Computed values

Task: estimate the r²SCAN on HSE06 geometries result for a defect pair of interstitial hydrogen and a beryllium atom occupying an aluminum lattice site in wurtzite AlN (charge -1, spin 1/2, about Cs symmetry, nucleus: N with 4 Al at 1.87 to 1.92 Å and 1 H at 2.14 Å, 2.14 Å from the atom with the most spin) (remark: this charge is never the stable one; in a test radical the isotropic part was over 25% off the all-electron value).
Answer: ¹⁴N Fermi contact hyperfine constant 12.4 MHz and dipolar hyperfine coupling T of ¹⁴N (A∥ = A_iso + 2T) 3.05 MHz

Task: estimate the DD-PBE0 on HSE06 geometries result for interstitial ruthenium in hexagonal GaN (charge +1, spin 1/2, about Cs symmetry, nucleus: N with 4 Ga at 1.90 to 2.07 Å and 1 Ru at 2.33 Å, 2.33 Å from the atom with the most spin) (remark: this charge is never the stable one).
Answer: ¹⁴N Fermi contact hyperfine constant 44.7 MHz, dipolar hyperfine coupling T of ¹⁴N (A∥ = A_iso + 2T) 3.54 MHz, C_Q(¹⁴N) 0.69 MHz and Voronoi spin population of the atom 0.082 electrons